Calculated properties

| compound | space group | system | functional | remark | result |
|---|---|---|---|---|---|
| tetragonal MnCdAl$_{2}$ | I4/mmm | - | PBEsol+SOC | - | near-Fermi-level density of states (DOS, window half-width ≈ 0.4 eV) 0.352 states/eV per atom; highest spin magnetic moment among all atomic sites 2.474 μB; max. abs. orbital moment on a single atom 0.021 μB |
| rhombohedral MgSc$_{3}$Ru$_{6}$Ni$_{2}$ | R3m | - | PET-OMat-S (machine-learned potential) | - | average volume per atom 16 Å³ per atom |
| Ca3WO6 | P21/c | +0.5% biaxial strain in the (100) plane | SevenNet-0 (machine-learned potential) | - | total energy per atom referenced to zero strain 0.422 meV atom⁻¹; mean biaxial stress (tension positive) 1.009 GPa |
| MgCdHg2Se4 | R3m | R3m order with 40% unlike pairs | GGA-PBEsol | - | average volume per atom 28 Å³ per atom |
| TiSiGe | Amm2 | - | r2SCAN+SOC | - | calculated energy gap 0.0 eV |
| tetragonal MnOsSe$_{2}$ | P$\bar{4}$m2 | - | rev-vdW-DF2 | - | orbital magnetic moment μ$_{L}$ of the most magnetic species 0.095 μB |
| InGaCuO4 | R3m | - | rVV10 | - | calculated energy gap 0.0 eV |
| tetragonal Fe$_{8}$Si | I4/mmm | moments aligned ferromagnetically | GGA-PBEsol | - | transverse sound velocity v$_{t}$ of the polycrystalline aggregate 4.159 km s⁻¹; elastic-constant Debye temperature T$_{D}$ 630.9 K |
| ZrTiAs2Se2 | C2/m | - | DFT-LDA | doubtful: it includes the strain energy of another functional's geometry | E$_{form}$ -1.1 eV/atom |
| Sr2AsBr | R-3m, #166 | - | HSE06 hybrid DFT | - | calculated energy gap 2.1 eV |
| orthorhombic GeSiC | Ima2 | at a pressure of 9 GPa | r2SCAN meta-GGA | - | maximum first-shell bond length around silicon 1.893 Å; volume change -7.052 % |
| Hf4FeGa | P4/mcc | - | GGA-PBEsol | without LO-TO splitting | maximum zone-center phonon frequency (no LO-TO splitting) 256 cm-1 |